Calculated properties

| formula | space group | case | method | ω_E (stiffest axis, all other atoms clamped, 96-site cell, 1 k-point) [cm⁻¹] |
|---|---|---|---|---|
| 4H-SiC | P63mc | B on C's site, 4H polytype, charge 0, nearly C3v symmetry, atom: the defect's B, with 4 Si as neighbours | PBEsol at r2SCAN's lattice | 754 |